compound & symmetry & theory & formation energy [eV/atom] \\
\hline
Tl$_2$Cd$_3$ZnO$_4$(BO$_3$)$_2$ & No. 55 & r2SCAN & -1.54 \\